DFT results

We ran LDA on CdSiAs2 [P3m1] (on the lattice of PbSiAs2) and found that its D(E) averaged from about 0.2 eV below to about 0.2 eV above E_F is 0.362 states/eV per atom and its average band velocity magnitude at E_F is 2.897 10⁵ m/s.
When Hf2TaS3Se3 [P3m1] (-3.6% biaxial strain in the (0001) plane) is calculated with LDA, the D(E) averaged from about 0.2 eV below to about 0.2 eV above E_F is 0.329 states/eV per atom.
We ran r2SCAN on a sheet of HfNbS4 (+2% biaxial strain in its plane) and found that its D(E) averaged from about 0.2 eV below to about 0.2 eV above E_F is 0.435 states/eV per atom.
When CuInS2 [R-3m] is calculated with revTPSS (remark: doubtful), the D(E) averaged from about 0.2 eV below to about 0.2 eV above E_F is 0.301 states/eV per atom.